Calculated properties

[r²SCAN] BaPdZn2 (R3m): incompressibility = 51 GPa
[r²SCAN] HfTa5Nb4 (P4/mmm): ε2 at 0.5 eV excluding the intraband (Drude) term = 117, ε2 at 0.75 eV excluding the intraband (Drude) term = 48, ε2 at 1 eV excluding the intraband (Drude) term = 22, ε2 at 1.25 eV excluding the intraband (Drude) term = 15, ε2 at 1.5 eV excluding the intraband (Drude) term = 11, ε2 at 2 eV excluding the intraband (Drude) term = 9.8
[r2SCAN+rVV10 shifted to the HSE06 gap] C7H5NO5 (P-1, no. 2): static refractive index n(0) = 1.87, high-frequency dielectric constant = 3.51, index of refraction at 589 nm = 1.97, long-wavelength Δn = 0.680, birefringence at a wavelength of 589 nm = 0.837, Abbe number = 11
[r²SCAN] Pd6As2Se (C2/m, no. 12): ε2 at 0.5 eV excluding the intraband (Drude) term = 80, ε2 at 0.75 eV excluding the intraband (Drude) term = 45, ε2 at 1 eV excluding the intraband (Drude) term = 37, ε2 at 1.25 eV excluding the intraband (Drude) term = 29, ε2 at 1.5 eV excluding the intraband (Drude) term = 26, ε2 at 2 eV excluding the intraband (Drude) term = 18
[r2SCAN+U] K2BaPu2O7 (I4/mmm): abs(CQ) for Ba = 8.30 MHz, highest Ba NQR frequency = 4.16 MHz
[r²SCAN] Ir-Pt-Zn-Al compound IrPtZnAl (P4mm, no. 99): reflectivity for light of wavelength 450 nm = 46 %, reflectivity for light of wavelength 550 nm = 51 %, reflectivity for light of wavelength 633 nm = 56 %, reflectivity for light of wavelength 650 nm = 56 %
[r²SCAN] KMgCl3 (Pnma): avg. Bader vol. (K) = 20.9 Å^3, avg. Bader vol. (Mg) = 5.5 Å^3, avg. Bader vol. (Cl) = 31.3 Å^3
[r2SCAN+rVV10] sodium gold tin telluride NaAuSnTe2 (P2/c, no. 13): EFG Vzz (Na) = 0.18 ×10²¹ V/m², η of the EFG at Na = 0.89, abs(CQ) for Na = 0.458 MHz, highest Na NQR frequency = 0.257 MHz, EFG Vzz (Sn) = 14.2 ×10²¹ V/m², η of the EFG at Sn = 0.28
[r2SCAN+U] PbNi6Mn2Te3O18 (P63/m, no. 176): magnitude of the spin contribution to the nickel magnetic moment in the presence of SOC = 1.68 μB, magnitude of the spin contribution to the manganese magnetic moment in the presence of SOC = 4.21 μB
[r2SCAN+rVV10] potassium selenide K5Se3 (I4/m, no. 87): E_hull = 0.0 meV atom⁻¹, E_coh = 2.85 eV per atom, volumetric mass density = 2.92 g cm⁻³
[r²SCAN] Cu3SbSe3 (Pnma): VBM-referenced center of mass of the occupied Se 4p partial DOS = -3.96 eV
[r²SCAN] Y3Cu2Ag4 (C2/m): ε1 at 633 nm = -12, ε″(633 nm) = 10
[r²SCAN] Ca-Ir-Ga compound CaIr2Ga2 (I4/mmm, no. 139): avg. Bader vol. (Ca) = 13.4 Å^3, avg. Bader vol. (Ir) = 23.2 Å^3, avg. Bader vol. (Ga) = 15.4 Å^3
[r2SCAN+U] Rb3Fe(PO4)2 (C2/m, no. 12): formation energy from the elements = -2.38 eV per atom
[r²SCAN] Ba-Ga-Sn compound Ba3Ga2Sn4 (C2/m, no. 12): formation energy from the elements = -0.65 eV per atom
[r2SCAN+rVV10] potassium thallium indium bromide K2Tl3InBr6 (C2/m, no. 12): hole mass parallel to the c-axis = 0.38 m0, hole effective mass along the b axis = 0.40 m0